## amorphous Ga-Zn oxide (Ga:Zn = 1:1), Zn atom (neighbours O at 1.96, 2.04 and 2.35 Å; H at 1.60 Å; nearest metal Ga at 2.64 Å; 1.6 Å from the defect) at an O vacancy with one H 2.2 Å away (charge -1; as H on metal; the missing O was bonded to 1 Ga and 3 Zn; the metals nearest to the vacant site are Ga at 1.5 Å, Zn at 1.7 Å, Zn at 1.8 Å, Zn at 2.0 Å and Ga at 3.3 Å)
r2SCAN results
remark: such values missed their lab check; a learned potential made the glass; metals trap two of the electrons
nuclear quadrupole coupling constant C_Q of ⁶⁷Zn: -27.3 MHz
quadrupolar asymmetry parameter ηQ: 0.71

## amorphous indium-zinc oxide (1:2 In:Zn), Zn atom (bonded to 4 O; 2.64 Å from the defect) at interstitial H (charge +1; as a hydroxyl; nearest metals Zn at 2.4 Å, Zn at 2.5 Å, Zn at 2.5 Å, In at 2.6 Å and Zn at 2.6 Å)
r2SCAN results
remark: such values missed their lab check; a learned potential made the glass
nuclear quadrupole coupling constant C_Q of ⁶⁷Zn: 24.4 MHz
quadrupolar asymmetry parameter ηQ: 0.48

## amorphous gallium-zinc oxide (1:2 Ga:Zn), Zn atom (bonded to 4 O; 3.56 Å from the defect) at an O vacancy (charge +2; the missing O was bonded to 1 Ga and 3 Zn; nearest metals Ga at 1.8 Å, Zn at 2.2 Å, Zn at 2.3 Å, Zn at 2.3 Å and Zn at 3.1 Å)
LAK on r2SCAN geometries results
remark: such values missed their lab check; a learned potential made the glass
nuclear quadrupole coupling constant C_Q of ⁶⁷Zn: 39.3 MHz

## amorphous gallium-zinc oxide (5:1 Ga:Zn), Zn atom (bonded to 4 O; 3.32 Å from the defect) at an O vacancy holding two H (charge +2; as one H on metal and a hydroxyl; the missing O was bonded to 3 Ga; nearest metals Ga at 1.8 Å, Ga at 2.0 Å, Ga at 2.2 Å, Ga at 3.1 Å and Zn at 3.6 Å)
LAK on r2SCAN geometries results
remark: such values missed their lab check; a learned potential made the glass
nuclear quadrupole coupling constant C_Q of ⁶⁷Zn: -17.4 MHz

## amorphous indium gallium zinc oxide with an atomic ratio of In:Ga:Zn = 1:1:4, Zn atom (bonded to 4 O; 3.31 Å from the defect) at interstitial H (charge +1; as a hydroxyl; nearest metals Zn at 2.4 Å, Ga at 2.4 Å, Zn at 2.6 Å, In at 2.7 Å and Ga at 3.3 Å)
HSE06 on r2SCAN geometries results
remark: such values missed their lab check; a learned potential made the glass; includes a lasting rearrangement of the glass
nuclear quadrupole coupling constant C_Q of ⁶⁷Zn: -13.5 MHz

## amorphous indium-zinc oxide (1:3 In:Zn), Zn atom (bonded to 4 O; 3.20 Å from the defect) at an O vacancy (charge 0; the missing O was bonded to 2 In and 1 Zn; nearest metals Zn at 1.2 Å, In at 1.9 Å, In at 2.1 Å, Zn at 3.2 Å and Zn at 3.4 Å)
r2SCAN results
remark: such values missed their lab check; a learned potential made the glass
nuclear quadrupole coupling constant C_Q of ⁶⁷Zn: -25.5 MHz
quadrupolar asymmetry parameter ηQ: 0.83

## amorphous indium gallium zinc oxide with an atomic ratio of In:Ga:Zn = 5:1:6, Zn atom (bonded to 4 O; 3.94 Å from the defect) at an O vacancy holding one H (charge -1; as H on metal; the missing O was bonded to 4 In; nearest metals In at 1.5 Å, In at 2.1 Å, In at 2.2 Å, In at 2.5 Å and Zn at 3.7 Å)
r2SCAN results
remark: such values missed their lab check; a learned potential made the glass; it may ionize in a larger cell; metals trap two of the electrons, and in HSE06 such forms are almost never as stable as charge +1
nuclear quadrupole coupling constant C_Q of ⁶⁷Zn: 24.5 MHz
quadrupolar asymmetry parameter ηQ: 0.51

## amorphous indium-zinc oxide (1:5 In:Zn), Zn atom (bonded to 5 O at 1.95 to 2.21 Å), quenched sample no. 6, free of defects
r2SCAN with semicore states results
remark: such values missed their lab check; a learned potential made the glass; the sign means little, as η is near 1
nuclear quadrupole coupling constant C_Q of ⁶⁷Zn: -9.2 MHz

## amorphous indium gallium zinc oxide with an atomic ratio of In:Ga:Zn = 1:3:6, Zn atom (bonded to 4 O; 3.53 Å from the defect) at an O vacancy holding one H (charge +1; as H on metal; the missing O was bonded to 2 Ga and 2 Zn; nearest metals Zn at 1.8 Å, Ga at 1.9 Å, Ga at 2.4 Å, Zn at 2.4 Å and Ga at 3.5 Å)
r2SCAN results
remark: such values missed their lab check; a learned potential made the glass
nuclear quadrupole coupling constant C_Q of ⁶⁷Zn: 15.0 MHz
quadrupolar asymmetry parameter ηQ: 0.88

## amorphous indium-zinc oxide (1:1 In:Zn), Zn atom (bonded to 4 O; 3.29 Å from the defect) at interstitial H (charge +1; as a hydroxyl; nearest metals Zn at 2.5 Å, Zn at 2.5 Å, Zn at 2.5 Å, In at 2.7 Å and In at 2.8 Å)
HSE06 on r2SCAN geometries results
remark: such values missed their lab check; a learned potential made the glass; includes a lasting rearrangement of the glass
nuclear quadrupole coupling constant C_Q of ⁶⁷Zn: 20.8 MHz

## amorphous gallium-zinc oxide (1:5 Ga:Zn), Zn atom (bonded to 4 O; 3.28 Å from the defect) at an O vacancy with one H 2.3 Å away (charge -1; as H on metal; the missing O was bonded to 2 Ga and 1 Zn; the metals nearest to the vacant site are Ga at 1.6 Å, Ga at 1.8 Å, Zn at 2.5 Å, Zn at 2.9 Å and Zn at 3.3 Å)
HSE06 on r2SCAN geometries results
remark: such values missed their lab check; a learned potential made the glass; metals trap two of the electrons, and in HSE06 such forms are almost never as stable as charge +1
nuclear quadrupole coupling constant C_Q of ⁶⁷Zn: 23.9 MHz

## amorphous indium gallium zinc oxide with an atomic ratio of In:Ga:Zn = 2:1:1, Zn atom (bonded to 4 O; 3.94 Å from the defect) at an O vacancy (charge +2; the missing O was bonded to 1 In and 2 Ga; nearest metals Ga at 1.7 Å, Ga at 2.2 Å, In at 2.3 Å, Zn at 3.1 Å and In at 3.3 Å)
LAK on r2SCAN geometries results
remark: such values missed their lab check; a learned potential made the glass; includes a lasting rearrangement of the glass
nuclear quadrupole coupling constant C_Q of ⁶⁷Zn: 22.4 MHz

## amorphous indium gallium zinc oxide with an atomic ratio of In:Ga:Zn = 3:2:1, Zn atom (bonded to 4 O; to 5 O without the defect; 2.12 Å from the defect) at an O vacancy holding one H (charge +1; as H on metal; the missing O was bonded to 2 In, 1 Ga and 1 Zn; nearest metals Ga at 1.8 Å, Zn at 2.1 Å, In at 2.2 Å, In at 2.5 Å and In at 3.4 Å)
LAK on r2SCAN geometries results
remark: such values missed their lab check; a learned potential made the glass
nuclear quadrupole coupling constant C_Q of ⁶⁷Zn: 18.3 MHz

## amorphous indium gallium zinc oxide with an atomic ratio of In:Ga:Zn = 5:1:3, Zn atom (bonded to 4 O; 3.37 Å from the defect) at interstitial H (charge -1; as H on metal; nearest metals In at 1.8 Å, In at 1.9 Å, Zn at 2.7 Å, Zn at 3.4 Å and In at 3.4 Å)
HSE06 on r2SCAN geometries results
remark: such values missed their lab check; a learned potential made the glass; usually not the lowest form at this charge; includes a lasting rearrangement of the glass
nuclear quadrupole coupling constant C_Q of ⁶⁷Zn: -23.1 MHz

## amorphous indium gallium zinc oxide with an atomic ratio of In:Ga:Zn = 1:3:2, Zn atom (bonded to 4 O at 1.92 to 2.06 Å), quenched sample no. 8, free of defects
r2SCAN with semicore states results
remark: such values missed their lab check; a learned potential made the glass
nuclear quadrupole coupling constant C_Q of ⁶⁷Zn: -19.2 MHz

## amorphous In-Ga-Zn oxide (In:Ga:Zn = 1:1:2), Zn atom (bonded to 4 O; 3.29 Å from the defect) at interstitial H (charge -1; as a hydroxyl; nearest metals Zn at 2.5 Å, Zn at 2.5 Å, Zn at 2.7 Å, Ga at 2.8 Å and In at 3.1 Å)
r2SCAN results
remark: such values missed their lab check; a learned potential made the glass; it may ionize in a larger cell; metals trap two of the electrons, and in HSE06 such forms are almost never as stable as charge +1; includes a lasting rearrangement of the glass; the sign means little, as η is near 1
nuclear quadrupole coupling constant C_Q of ⁶⁷Zn: -13.9 MHz
quadrupolar asymmetry parameter ηQ: 0.96

## am-InGaZnO₄, Zn atom (bonded to 4 O; 3.81 Å from the defect) at an O vacancy holding one H (charge -1; as H on metal; the missing O was bonded to 2 In and 2 Zn; nearest metals Zn at 1.8 Å, Zn at 2.0 Å, In at 2.1 Å, In at 2.6 Å and Zn at 3.8 Å)
HSE06 on r2SCAN geometries results
remark: such values missed their lab check; a learned potential made the glass; it may ionize in a larger cell; metals trap two of the electrons, and in HSE06 such forms are almost never as stable as charge +1
nuclear quadrupole coupling constant C_Q of ⁶⁷Zn: 31.5 MHz

## amorphous In-Ga-Zn oxide (In:Ga:Zn = 2:1:2), Zn atom (bonded to 4 O; 3.26 Å from the defect) at interstitial H (charge +1; as a hydroxyl; nearest metals Zn at 2.5 Å, In at 2.6 Å, In at 2.7 Å, Zn at 2.9 Å and In at 3.1 Å)
HSE06 on r2SCAN geometries results
remark: such values missed their lab check; a learned potential made the glass
nuclear quadrupole coupling constant C_Q of ⁶⁷Zn: -26.7 MHz

## amorphous Ga-Zn oxide (Ga:Zn = 2:1), Zn atom (bonded to 5 O; 2.07 Å from the defect) at an O vacancy with one H 3.6 Å away (charge -1; as H on metal; the missing O was bonded to 2 Ga and 1 Zn; the metals nearest to the vacant site are Ga at 1.5 Å, Ga at 1.6 Å, Zn at 2.1 Å, Ga at 3.2 Å and Ga at 3.2 Å)
r2SCAN results
remark: such values missed their lab check; a learned potential made the glass; metals trap two of the electrons; includes a lasting rearrangement of the glass
nuclear quadrupole coupling constant C_Q of ⁶⁷Zn: -11.2 MHz
quadrupolar asymmetry parameter ηQ: 0.64

## amorphous indium-zinc oxide (5:1 In:Zn), Zn atom (bonded to 4 O at 1.94 to 2.07 Å), quenched sample no. 3, free of defects
r2SCAN with semicore states results
remark: such values missed their lab check; a learned potential made the glass
nuclear quadrupole coupling constant C_Q of ⁶⁷Zn: -13.8 MHz

## amorphous In-Zn oxide (In:Zn = 2:1), Zn atom (bonded to 4 O; 2.39 Å from the defect) at interstitial H (charge -1; as a hydroxyl; nearest metals Zn at 2.4 Å, In at 2.8 Å, In at 2.9 Å, In at 3.0 Å and In at 3.1 Å)
HSE06 on r2SCAN geometries results
remark: such values missed their lab check; a learned potential made the glass; metals trap two of the electrons, and in HSE06 such forms are almost never as stable as charge +1
nuclear quadrupole coupling constant C_Q of ⁶⁷Zn: -27.7 MHz

## amorphous indium gallium zinc oxide with an atomic ratio of In:Ga:Zn = 2:3:1, Zn atom (bonded to 5 O at 1.90 to 2.37 Å), quenched sample no. 3, free of defects
r2SCAN with semicore states results
remark: such values missed their lab check; a learned potential made the glass
nuclear quadrupole coupling constant C_Q of ⁶⁷Zn: -24.5 MHz

## amorphous indium gallium zinc oxide with an atomic ratio of In:Ga:Zn = 2:1:3, Zn atom (bonded to 4 O at 1.95 to 2.21 Å), quenched sample no. 6, free of defects
LAK on r2SCAN geometries results
remark: such values missed their lab check; a learned potential made the glass
nuclear quadrupole coupling constant C_Q of ⁶⁷Zn: 29.7 MHz

## amorphous indium gallium zinc oxide with an atomic ratio of In:Ga:Zn = 4:2:3, Zn atom (bonded to 4 O; 3.59 Å from the defect) at an O vacancy (charge +2; the missing O was bonded to 4 In; nearest metals In at 2.3 Å, In at 2.5 Å, In at 2.6 Å, Zn at 3.2 Å and In at 3.4 Å)
HSE06 on r2SCAN geometries results
remark: such values missed their lab check; a learned potential made the glass
nuclear quadrupole coupling constant C_Q of ⁶⁷Zn: -18.4 MHz

## amorphous indium gallium zinc oxide with an atomic ratio of In:Ga:Zn = 1:2:1, Zn atom (bonded to 5 O; to 6 O without the defect; 2.65 Å from the defect) at an O vacancy (charge +2; the missing O was bonded to 2 Ga and 1 Zn; nearest metals Ga at 2.5 Å, Zn at 2.7 Å, Ga at 2.7 Å, Ga at 2.9 Å and Ga at 3.1 Å)
HSE06 on r2SCAN geometries results
remark: such values missed their lab check; a learned potential made the glass
nuclear quadrupole coupling constant C_Q of ⁶⁷Zn: -20.0 MHz